Simulation summary

[WC] Ba4CaAg in P4/mmm, (110) surface, 5.8 Å film: work function = 0.82 eV